DD-PBE0 on HSE06 geometries gives the (B(Si) + Ge(Si)) complex in β-silicon nitride (q = 0, S = 1/2, approximate Cs symmetry) a total spin-up minus spin-down population of the B atoms of -0.01 electrons, a total spin-up minus spin-down population of the Ge atoms of -0.01 electrons, a total spin-up minus spin-down population of the N atoms of 1.02 electrons and a total spin-up minus spin-down population of the Si atoms of 0.00 electrons.

r2SCAN on HSE06 geometries predicts that Mg(B) in h-boron nitride (P6_3/mmc) (in the 0 charge state with spin 1/2, roughly C1 point symmetry, at the measured lattice) has a total spin-up minus spin-down population of the B atoms of 0.02 electrons, a total spin-up minus spin-down population of the Mg atoms of 0.00 electrons and a total spin-up minus spin-down population of the N atoms of 0.98 electrons.

PBEsol on HSE06 geometries predicts that the (B(Si) + N(O)) complex in sinoite (disilicon dinitride oxide) (defect charge -1, electron spin 1/2, point symmetry ~C1) has a total spin-up minus spin-down population of the B atoms of -0.01 electrons, a total spin-up minus spin-down population of the N atoms of 0.96 electrons, a total spin-up minus spin-down population of the O atoms of 0.02 electrons and a total spin-up minus spin-down population of the Si atoms of 0.03 electrons.

DD-PBE0 on HSE06 geometries gives the (B(Si) + Si(Hf)) complex in hafnon (hafnium silicate) (defect charge 0, electron spin 1/2, point symmetry ~C1) (remark: a lower, rearranged state exists) a total spin-up minus spin-down population of the B atoms of 0.00 electrons, a total spin-up minus spin-down population of the Hf atoms of -0.01 electrons, a total spin-up minus spin-down population of the O atoms of 1.01 electrons and a total spin-up minus spin-down population of the Si atoms of 0.00 electrons.